According to r2SCAN meta-GGA, a neutral Si vacancy defect (Vac_Si) (next to 2 Si, 3 Ti and 4 Zr) in orthorhombic ZrTiSi2 [Pmn21] (cell size N_atoms = 32) has a density of states within about 0.4 eV of the Fermi level of 0.481 states/eV per atom.

At the rev-vdW-DF2 level, a Si-for-Ge substitution (Si_Ge) (site 5 of 7) in trigonal Ge7C [P3m1] (1 of 28 replaced) shows a density of states within about 0.4 eV of the Fermi level of 0.133 states/eV per atom.

According to DFT (PBEsol), tetragonal CaZrIn3Sn3 [P4mm] has a density of states within about 0.4 eV of the Fermi level of 0.505 states/eV per atom.

According to DFT (PBEsol), Se substituting for Bi in Tl2SbBi [P4/mmm] (1 in 8) has a density of states within about 0.4 eV of the Fermi level of 0.523 states/eV per atom.

According to DFT (PBEsol), a neutral Pd vacancy defect (Vac_Pd) in monoclinic BaPd2As2 [P2/m] (cell size N_atoms = 30) has a density of states within about 0.4 eV of the Fermi level of 0.412 states/eV per atom.

At the LAK level, trigonal TiFeS2 [P-3m1] (remark: doubtful) shows a density of states within about 0.4 eV of the Fermi level of 0.582 states/eV per atom, a spin polarisation near the Fermi level of -61.39 % and a largest spin moment on one atom of 3.132 μB.

According to DFT (PBEsol), a Cd-for-In substitution (Cd_In) (next to 3 As and 3 P) in trigonal In3P2As [P-3m1] (8.33% Cd doping) has a density of states within about 0.4 eV of the Fermi level of 0.458 states/eV per atom.

At the r2SCAN meta-GGA level, monoclinic Ti3Pt2Pd3Si8 [Pm] shows a density of states within about 0.4 eV of the Fermi level of 0.432 states/eV per atom.

According to GFN1-xTB (tight binding), tetragonal Si2GeC [P-4m2] has a density of states within about 0.4 eV of the Fermi level of 0.112 states/eV per atom and a highest zone-centre vibration of the computed cell of 491.4 cm⁻¹.

At the DFT (PBEsol) level, monoclinic Hf3Zr5C2N6 [Pm] shows a density of states within about 0.4 eV of the Fermi level of 0.274 states/eV per atom and an energy of mixing from Hf4CN3 and Zr4CN3 in the R-3m structure of 4.562 meV/atom.

According to rev-vdW-DF2, a neutral Ta-on-Nb antisite defect (Ta_Nb) in rhombohedral Ti2TaNbC4 [R3m] (cell size N_atoms = 32) has a density of states within about 0.4 eV of the Fermi level of 0.300 states/eV per atom.

According to PBE+D3(BJ), a neutral H interstitial (H_i) in orthorhombic LiMg [Amm2] (biaxial ε∥ = -1.5% on (10-10), 32 atoms/cell) has a density of states within about 0.4 eV of the Fermi level of 0.421 states/eV per atom.

According to PBE+D3(BJ), a C-for-N substitution (C_N) in rhombohedral In2NAs [R3m] (1 in every 7, with -2% equibiaxial strain parallel to (0001) in the ordered crystal's frame) has a density of states within about 0.4 eV of the Fermi level of 0.190 states/eV per atom.

According to DFT (PBE), monoclinic Mo2SbS2 [P21/m] has a density of states within about 0.4 eV of the Fermi level of 0.336 states/eV per atom.

According to DFT (PBE), a Ge-for-Al substitution (Ge_Al) in rhombohedral TiNbRu4Al2 [R-3m] (1 of 8 replaced) (remark: doubtful) has a density of states within about 0.4 eV of the Fermi level of 0.375 states/eV per atom.

At the r2SCAN meta-GGA level, tetragonal HfZrN2 [I41/amd] shows a density of states within about 0.4 eV of the Fermi level of 0.300 states/eV per atom.